Calculated properties

[r2SCAN+rVV10] CsK2OCl in P4/mmm: E_form = -1.6 eV atom⁻¹
[r²SCAN] Cu3Nb(PO4)4 in Pm: E_form = -1.9 eV atom⁻¹
[r²SCAN] cuprous oxide in P21/m: E_form = -0.4 eV atom⁻¹ [measured: Cu2O (cuprite, Pn-3m): formation enthalpy -168.6 kJ/mol (298 K)]
[r2SCAN+U+rVV10] VF3·3H2O in R3m: E_form = -1.8 eV atom⁻¹